First-principles data

crystal & symmetry & theory & remark & mixing enthalpy with respect to Cm Bi2Sb2Se3Te3 and Cm Bi2Sb2Se3S3 [meV/atom] \\
\hline
Bi2Sb2Se3Te2S & Cm, no. 8 & HSE06 & doubtful: it includes the strain energy of another functional's geometry & 20.70 \\